Simulation summary

With DD-PBE0 on HSE06 geometries, we obtain for a N self-interstitial (N_i) in hexagonal gallium(III) nitride (charge +2, spin 1/2, about C1 symmetry, nucleus: Ga with 4 N at 1.91 to 1.96 Å, 4.64 Å from the atom with the most spin) (remark: the isotropic part lacks core polarization) a gallium-69 contact hyperfine constant of 11.1 MHz and a Ga-69 dipolar hyperfine constant A_dip (A∥ = A_iso + 2A_dip) of 1.46 MHz.
Calculations on Fe on Ga's site in β-Ga2O3 (C2/m) (charge 0, spin 5/2, on the Ga site with 6 O at a mean 2.00 Å, about Cs symmetry, nucleus: Ga with 4 O at 1.83 to 1.86 Å, 3.34 Å from the atom with the most spin, mean of 2 alike) with DD-PBE0 on HSE06 geometries (remark: the isotropic part lacks core polarization) yield a gallium-69 contact hyperfine constant of 3.86 MHz and a Ga-69 dipolar hyperfine constant A_dip (A∥ = A_iso + 2A_dip) of 0.72 MHz.